Simulation summary

| formula | system | theory | remark | N(E$_{F}$) in cation plane 13 [per eV per cation] | N(E$_{F}$) in cation plane 14 [per eV per cation] | N(E$_{F}$) in cation plane 15 [per eV per cation] | N(E$_{F}$) in cation plane 16 [per eV per cation] | N(E$_{F}$) in cation plane 17 [per eV per cation] |
|---|---|---|---|---|---|---|---|---|
| SrRuO$_{3}$/t-BaTiO$_{3}$ (P4mm)/SrRuO$_{3}$ (001) junction with RuO$_{2}$-terminated electrodes at zero bias (short circuit) | 17 cation planes thick, ending in BaO, cubic perovskite SrRuO3 strained to fit the film, abrupt single-domain model, with Sr in place of all the outermost cations at its top interface, polarized toward the top interface, planes counted from the interface that the polarization points away from | r2SCAN+rVV10 | not checked against measurements | 2.7e-05 | 0.0040 | 0.0011 | 0.057 | 0.044 |